Simulation summary

Formula & Space group & System & Functional & Result \\
\hline
Ba3SnN & P63/mmc & - & DFT-r2SCAN & modulus of rigidity 7 GPa; tensile modulus 20 GPa \\
Hf3V2Ga6 & Pmmn & (100) surface & DFT-r2SCAN & specific surface energy 1.88 J/m² \\